Simulation summary

compound, symmetry, theory, result
Ni5GeB, P4/mmm, r2SCAN, B quadrupolar coupling constant C_Q (absolute value) 0.229 MHz; max. NQR freq. (B) 0.114 MHz
RbKFeCl4, P21, r2SCAN+U+rVV10, K quadrupolar coupling constant C_Q (absolute value) 1.37 MHz; max. NQR freq. (K) 0.689 MHz; principal EFG component V_zz at the Fe site 18.9 ×10²¹ V/m²; asymmetry parameter of the electric field gradient at Fe 0.12
Ba3YbInS6, R-3c, r2SCAN+rVV10, In quadrupolar coupling constant C_Q (absolute value) 31.4 MHz; max. NQR freq. (In) 5.21 MHz; principal EFG component V_zz at the S site 4.36 ×10²¹ V/m²; asymmetry parameter of the electric field gradient at S 0.32; S quadrupolar coupling constant C_Q (absolute value) 7.32 MHz; max. NQR freq. (S) 3.72 MHz
La2MnScS6, No. 14, r2SCAN, Mn quadrupolar coupling constant C_Q (absolute value) 16.2 MHz; max. NQR freq. (Mn) 4.36 MHz; principal EFG component V_zz at the Sc site -3.79 ×10²¹ V/m²; asymmetry parameter of the electric field gradient at Sc 0.97; Sc quadrupolar coupling constant C_Q (absolute value) 20.1 MHz; max. NQR freq. (Sc) 3.88 MHz
Pd4CuBi, No. 12, r2SCAN, Bi quadrupolar coupling constant C_Q (absolute value) 138 MHz; max. NQR freq. (Bi) 21.5 MHz
ScCo4Sn4Ge2, No. 121, r2SCAN, Co quadrupolar coupling constant C_Q (absolute value) 35.2 MHz; max. NQR freq. (Co) 7.52 MHz; principal EFG component V_zz at the Sn site -23.9 ×10²¹ V/m²; asymmetry parameter of the electric field gradient at Sn 0.26; principal EFG component V_zz at the Ge site 17.6 ×10²¹ V/m²; asymmetry parameter of the electric field gradient at Ge 0.42
LaZnFeTiO6, Pc, r2SCAN+U, Ti quadrupolar coupling constant C_Q (absolute value) 29.0 MHz; max. NQR freq. (Ti) 5.89 MHz
LaCu2Zn2, No. 139, r2SCAN, Cu quadrupolar coupling constant C_Q (absolute value) 15.1 MHz; max. NQR freq. (Cu) 7.54 MHz; principal EFG component V_zz at the Zn site -2.00 ×10²¹ V/m²; asymmetry parameter of the electric field gradient at Zn 0.00; Zn quadrupolar coupling constant C_Q (absolute value) 5.90 MHz; max. NQR freq. (Zn) 1.77 MHz
NH4Al(CO3)(OH)2, Pnma, r2SCAN+rVV10, Al quadrupolar coupling constant C_Q (absolute value) 2.04 MHz; max. NQR freq. (Al) 0.611 MHz; principal EFG component V_zz at the C site 2.82 ×10²¹ V/m²; asymmetry parameter of the electric field gradient at C 0.37
NaCu3O2, Ibam, r2SCAN, O quadrupolar coupling constant C_Q (absolute value) 2.86 MHz; max. NQR freq. (O) 0.819 MHz
HfNbIn2, P4/mmm, r2SCAN, Nb quadrupolar coupling constant C_Q (absolute value) 42.4 MHz; max. NQR freq. (Nb) 7.07 MHz; principal EFG component V_zz at the In site -13.6 ×10²¹ V/m²; asymmetry parameter of the electric field gradient at In 0.09; In quadrupolar coupling constant C_Q (absolute value) 254 MHz; max. NQR freq. (In) 42.2 MHz
Sr3Ta6Si4O26, P-62m, r2SCAN, Ta quadrupolar coupling constant C_Q (absolute value) 1695 MHz; max. NQR freq. (Ta) 362 MHz; principal EFG component V_zz at the Si site 0.29 ×10²¹ V/m²; asymmetry parameter of the electric field gradient at Si 0.00
Ba4Fe3MoO12, P4/mmm, r2SCAN+U, Mo quadrupolar coupling constant C_Q (absolute value) 2.62 MHz; max. NQR freq. (Mo) 0.785 MHz
Cs2MnBr4Cl2, I4/mmm, r2SCAN+U+rVV10, Mn quadrupolar coupling constant C_Q (absolute value) 7.14 MHz; max. NQR freq. (Mn) 2.14 MHz; principal EFG component V_zz at the Br site 43.0 ×10²¹ V/m²; asymmetry parameter of the electric field gradient at Br 0.01; Br quadrupolar coupling constant C_Q (absolute value) 321 MHz; max. NQR freq. (Br) 161 MHz
TaNbNi2B2, No. 38, r2SCAN, Nb quadrupolar coupling constant C_Q (absolute value) 19.3 MHz; max. NQR freq. (Nb) 3.22 MHz
BaBi, C2/m, r2SCAN+rVV10, Bi quadrupolar coupling constant C_Q (absolute value) 1024 MHz; max. NQR freq. (Bi) 171 MHz
Ca3Ni6Pd2Pt, R-3m, r2SCAN, Pd quadrupolar coupling constant C_Q (absolute value) 71.0 MHz; max. NQR freq. (Pd) 21.3 MHz
KNpH2Br8, P-1, r2SCAN+rVV10, H quadrupolar coupling constant C_Q (absolute value) 0.114 MHz; max. NQR freq. (H) 0.086 MHz
Mn2Ga2S5, No. 164, r2SCAN+rVV10, Ga quadrupolar coupling constant C_Q (absolute value) 26.3 MHz; max. NQR freq. (Ga) 13.1 MHz
BaSr2Zn2, No. 15, r2SCAN, Sr quadrupolar coupling constant C_Q (absolute value) 20.1 MHz; max. NQR freq. (Sr) 3.21 MHz; principal EFG component V_zz at the Zn site 4.50 ×10²¹ V/m²; asymmetry parameter of the electric field gradient at Zn 0.45; Zn quadrupolar coupling constant C_Q (absolute value) 13.3 MHz; max. NQR freq. (Zn) 3.84 MHz
MgIrCu, No. 74, r2SCAN, Cu quadrupolar coupling constant C_Q (absolute value) 34.3 MHz; max. NQR freq. (Cu) 17.3 MHz
ordered Rb0.5Na0.5I, No. 166, r2SCAN+rVV10, Na quadrupolar coupling constant C_Q (absolute value) 0.385 MHz; max. NQR freq. (Na) 0.192 MHz; principal EFG component V_zz at the I site -0.41 ×10²¹ V/m²; asymmetry parameter of the electric field gradient at I 0.00; I quadrupolar coupling constant C_Q (absolute value) 6.81 MHz; max. NQR freq. (I) 2.04 MHz
ZrGeTe4, No. 36, r2SCAN+rVV10, Ge quadrupolar coupling constant C_Q (absolute value) 55.2 MHz; max. NQR freq. (Ge) 9.17 MHz
Hf4C2SeS, No. 187, r2SCAN, S quadrupolar coupling constant C_Q (absolute value) 4.65 MHz; max. NQR freq. (S) 2.33 MHz
Ba3MgTc2O9, No. 164, r2SCAN, Tc quadrupolar coupling constant C_Q (absolute value) 14.5 MHz; max. NQR freq. (Tc) 2.41 MHz
CaB3O5(OH), No. 33, r2SCAN, H quadrupolar coupling constant C_Q (absolute value) 0.262 MHz; max. NQR freq. (H) 0.201 MHz
Ba2PuTiO6, No. 225, r2SCAN+U, Ti quadrupolar coupling constant C_Q (absolute value) 1.99 MHz; max. NQR freq. (Ti) 0.427 MHz; principal EFG component V_zz at the O site 1.15 ×10²¹ V/m²; asymmetry parameter of the electric field gradient at O 0.37; O quadrupolar coupling constant C_Q (absolute value) 0.712 MHz; max. NQR freq. (O) 0.208 MHz
paraelectric LiTaO3, -, r2SCAN, Ta quadrupolar coupling constant C_Q (absolute value) 97.9 MHz; max. NQR freq. (Ta) 21.0 MHz; principal EFG component V_zz at the O site 1.68 ×10²¹ V/m²; asymmetry parameter of the electric field gradient at O 0.09; O quadrupolar coupling constant C_Q (absolute value) 1.04 MHz; max. NQR freq. (O) 0.312 MHz
Ba2CaCuNi2F14, C2/c, r2SCAN+U, Ca quadrupolar coupling constant C_Q (absolute value) 2.23 MHz; max. NQR freq. (Ca) 0.447 MHz; principal EFG component V_zz at the Cu site -21.0 ×10²¹ V/m²; asymmetry parameter of the electric field gradient at Cu 0.19; Cu quadrupolar coupling constant C_Q (absolute value) 112 MHz; max. NQR freq. (Cu) 56.1 MHz
BaZnAlGe2, No. 119, r2SCAN, Zn quadrupolar coupling constant C_Q (absolute value) 1.23 MHz; max. NQR freq. (Zn) 0.369 MHz; principal EFG component V_zz at the Al site -0.16 ×10²¹ V/m²; asymmetry parameter of the electric field gradient at Al 0.00; Al quadrupolar coupling constant C_Q (absolute value) 0.554 MHz; max. NQR freq. (Al) 0.166 MHz
ZrNb2Te6, No. 12, r2SCAN+rVV10, Nb quadrupolar coupling constant C_Q (absolute value) 41.5 MHz; max. NQR freq. (Nb) 6.42 MHz
Hf4MnCu, No. 123, r2SCAN, Cu quadrupolar coupling constant C_Q (absolute value) 19.7 MHz; max. NQR freq. (Cu) 9.84 MHz